Calculated properties

Task: estimate the HSE06@PBE result for a (0001) film of Si3N4 (about 7 Å thick, with P for the outermost N).
Answer: theoretical smallest direct gap 3.075 eV